Simulation summary

compound, symmetry, case, theory, remark, result
zinc-blende ZnS, F-43m, "Ti on Zn's site, net spin 1 μB at charge +1 and 2 μB at charge 0", r2SCAN + one-dimensional multiphonon theory with HSE06 coupling, "other routes probably dominate; such values missed their lab check badly, and real capture can be far faster", "direct non-radiative multiphonon capture cross-section for electrons at 300 K, defect initially in charge state +1 8.5e-22 cm²"
beta-Ga2O3, No. 12, "Ca–vacancy defect pair (CaGa–VO), O site with 3 Ga neighbours at a mean 1.91 Å and Ga site with 6 O neighbours at a mean 2.00 Å, magnetic moment 0 μ_B at q = +1 and 1 μ_B at q = 0", HSE06 + one-dimensional multiphonon theory, "one charge is never the lowest (negative U); one vibration describes it poorly; from an extrapolated curve; other routes probably dominate; such values missed their lab check badly, and real capture can be far faster", "direct non-radiative multiphonon capture cross-section for electrons at 300 K, defect initially in charge state +1 4.4e-19 cm²; direct non-radiative multiphonon capture cross-section for electrons at 450 K, defect initially in charge state +1 4.5e-17 cm²; electron capture coefficient Cn at 300 K by direct multiphonon capture, initial charge state +1 1e-11 cm³/s; activation energy of the electron capture cross-section near 300 K, charge state +1 0.36 eV"
diamond cubic Si, -, "C–Na defect pair (C_Si–Na_i), spin state with total moment 0 μB for defect charge +1 and 1 μB for defect charge 0", r2SCAN + one-dimensional multiphonon theory with HSE06 coupling, "a lower electronic state was found; one charge is never the lowest (negative U); the pair isn't bound at some charges; one vibration describes it poorly; from an extrapolated curve; other routes probably dominate; such values missed their lab check badly, and real capture can be far faster", "direct non-radiative multiphonon capture cross-section for electrons at 300 K, defect initially in charge state +1 4e-18 cm²"
HfZrO4, Pc, "W on Hf's site next to interstitial H, net spin 1 μB at charge +2 and 2 μB at charge +1, in a metastable form at charge +1", HSE06 + one-dimensional multiphonon theory, "the pair isn't bound at some charges; other routes probably dominate; such values missed their lab check badly, and real capture can be far faster", "direct non-radiative multiphonon capture cross-section for electrons at 300 K, defect initially in charge state +2 6.1e-19 cm²; direct non-radiative multiphonon capture cross-section for electrons at 150 K, defect initially in charge state +2 3.5e-19 cm²; direct non-radiative multiphonon capture cross-section for electrons at 450 K, defect initially in charge state +2 1.8e-18 cm²; electron capture coefficient Cn at 300 K by direct multiphonon capture, initial charge state +2 5.3e-12 cm³/s; activation energy of the electron capture cross-section near 300 K, charge state +2 0.05 eV"
rutile GeO2, No. 136, "Pt-on-Ge substitution (PtGe), spin state with total moment 1 μB for defect charge +1 and 0 μB for defect charge 0", HSE06 + one-dimensional multiphonon theory, "such values missed their lab check badly, and real capture can be far faster", "direct multiphonon hole capture cross-section at 300 K, charge state 0 5.1e-15 cm²; direct multiphonon hole capture cross-section at 150 K, charge state 0 7.5e-15 cm²; direct multiphonon hole capture cross-section at 450 K, charge state 0 4e-15 cm²; direct multiphonon rate coefficient for hole capture at T = 300 K into the defect with initial charge q = 0 5.3e-08 cm³/s; thermal activation energy of σp near 300 K, hole capture by the defect in charge state 0 -0.02 eV"
bixbyite In2O3, -, "C–H defect pair (C_O–H_i), spin state with total moment 1 μB for defect charge 0 and 0 μB for defect charge -1", HISS + one-dimensional multiphonon theory with HSE06 coupling, "one charge is never the lowest (negative U); the carrier changes its orbital on the way; such values missed their lab check badly, and real capture can be far faster", "direct non-radiative multiphonon capture cross-section for electrons at 300 K, defect initially in charge state 0 8.1e-17 cm²"
zinc blende SiGe, No. 216, "B–vacancy defect pair (BSi–VSi), chemically ordered alloy, total spin moment of 2 μ_B in the -1 charge state and 1 μ_B in the -2 charge state", r2SCAN + one-dimensional multiphonon theory with HSE06 coupling, "the spin is unsure; the pair isn't bound at some charges; such values missed their lab check badly, and real capture can be far faster", "direct non-radiative multiphonon capture cross-section for electrons at 300 K, defect initially in charge state -1 3.2e-17 cm²"
diamond (C), -, "Al–H defect pair (Al_C–H_i), spin state with total moment 1 μB for defect charge -1 and 0 μB for defect charge -2", r2SCAN + one-dimensional multiphonon theory with HSE06 coupling, "the pair isn't bound at some charges; such values missed their lab check badly, and real capture can be far faster", "direct non-radiative multiphonon capture cross-section for electrons at 300 K, defect initially in charge state -1 1.4e-19 cm²"
zincite (ZnO), -, "Au-on-Zn substitution (AuZn), spin state with total moment 1 μB for defect charge 0 and 0 μB for defect charge -1", r2SCAN + one-dimensional multiphonon theory with HSE06 coupling, "such values missed their lab check badly, and real capture can be far faster", "direct non-radiative multiphonon capture cross-section for electrons at 300 K, defect initially in charge state 0 1.2e-14 cm²"
o-HfO2, No. 29, "C-on-O substitution (CO), O site, CN = 4 (Hf), d_avg = 2.18 Å, M = 1 μB (q = +5), 0 μB (q = +4)", r2SCAN + one-dimensional multiphonon theory with HSE06 coupling, "it has rearranged away from the named sites; one charge is never the lowest (negative U); an unsure charge correction; a lower structure may be missing; the repulsion is overstated; such values missed their lab check badly, and real capture can be far faster", "direct multiphonon hole capture cross-section at 300 K, charge state +4 2.6e-22 cm²"
rutile (TiO2), -, "Ni-on-Ti substitution (NiTi), spin state with total moment 2 μB for defect charge +2 and 1 μB for defect charge +1", HISS + one-dimensional multiphonon theory with HSE06 coupling, "the same atoms are lower as another defect; the spin is unsure; one charge is never the lowest (negative U); depends on the cell's size; the host also self-traps holes; such values missed their lab check badly, and real capture can be far faster", "direct multiphonon hole capture cross-section at 300 K, charge state +1 7.6e-15 cm²"
alpha-Al2O3, No. 167, "Zn–H defect pair (Zn_Al–H_i), spin state with total moment 1 μB for defect charge -1 and 0 μB for defect charge -2", r2SCAN + one-dimensional multiphonon theory with HSE06 coupling, "one charge is never the lowest (negative U); the pair isn't bound at some charges; such values missed their lab check badly, and real capture can be far faster", "direct non-radiative multiphonon capture cross-section for electrons at 300 K, defect initially in charge state -1 2.2e-16 cm²"